First-principles data

| Formula | Symmetry | System | Method | Remark | Ionization potential (IP) [eV] | lab value |
|---|---|---|---|---|---|---|
| orthorhombic InBiSe<sub>3</sub> | Pnma, No. 62 | (010) surface, 6.1 Å thin film | HSE06 | - | 5.96 | - |
| titanium orthosilicate | - | film, in (010) orientation,, film thickness ~9 Å, plane indexed on the ordered lattice | PBEsol | - | 7.73 | - |
| MgZn2SSe2 | I-4m2 | (100) surface, 9.9 Å film | PBEsol | - | 5.90 | - |
| ScOI | - | Br substituting for I (2-fold site) in a sheet, 25% Br | r2SCAN+SOC | doubtful | 6.00 | - |
| monoclinic PbCdAsP | Cc, No. 9 | (010) surface, 12.9 Å thin film | r2SCANh | - | 5.31 | - |
| orthorhombic lanthanum yttriate | - | (001) surface, 8.8 Å thin film | HSE06 | - | 6.02 | - |
| tetragonal LiNa<sub>2</sub>PSe<sub>4</sub> | I-4, No. 82 | (100) surface, 10.7 Å thin film | PBEsol | - | 5.42 | - |
| SnGe2 | Imma | (110) surface, 4.0 Å film, hydrogen-capped | r2SCAN | - | 5.80 | - |
| HfSe2 | R-3m | sheet, 4 layers | rVV10 | - | 5.65 | - |
| trigonal ZnCd<sub>3</sub>S<sub>3</sub>Te | P3m1, No. 156 | (11-20) surface, 8.3 Å thin film | HSE06 | - | 6.07 | - |
| monoclinic TaSnO<sub>3</sub> | C2, No. 5 | (100) surface, 10.3 Å thin film | r2SCAN | - | 5.84 | - |
| tetragonal silver monochloride | P4<sub>2</sub>/mnm, No. 136 | (100) surface, 7.1 Å thin film | PBEsol+D3(BJ) | - | 5.98 | AgCl (Fm-3m): ionisation energy 6 eV (photoemission threshold) |
| CuZnGaSe3 | Cm | (010) surface, 5.9 Å film | PBEsol | - | 5.14 | - |
| K2IrO4 | C2/m | (001) surface, 5.8 Å film | HSE06 | - | 4.07 | - |
| CsKAgSb | Ama2 | (110) surface, 5.1 Å film | r2SCAN | - | 2.24 | - |
| orthorhombic Mg<sub>3</sub>SSe<sub>2</sub> | Immm, No. 71 | (010) surface, 10.7 Å thin film | HISS | - | 6.02 | - |
| orthorhombic ZnHgTe<sub>2</sub> | Pna2<sub>1</sub>, No. 33 | (010) surface, 8.9 Å thin film | r2SCAN+rVV10 | - | 5.44 | - |
| In3Al2P4As | Imm2 | (100) surface, 8.1 Å film | PBEsol | - | 5.33 | - |
| rhombohedral Al<sub>3</sub>In<sub>2</sub>P<sub>4</sub>Sb | R3m, No. 160 | (11-20) surface, 8.2 Å thin film | TASK | - | 5.38 | - |
| rhombohedral SiSb<sub>2</sub>Te<sub>4</sub> | R-3m, No. 166 | 2D slab, number of layers: 1 | rev-vdW-DF2 | - | 4.89 | - |
| Sc2Se3 | P21/m | (010) surface, 13.3 Å film | LDA | - | 5.85 | - |
| BaBiS2F | P4/nmm | (100) surface, 6.3 Å film | HSE06 | - | 4.47 | - |
| orthorhombic Li<sub>3</sub>ClI<sub>2</sub> | Imm2, No. 44 | (100) surface, 8.6 Å thin film | revTPSS | - | 6.63 | - |
| tetragonal HgCdS<sub>2</sub> | P-4m2, No. 115 | (100) surface, 14.5 Å thin film | HISS | - | 6.61 | - |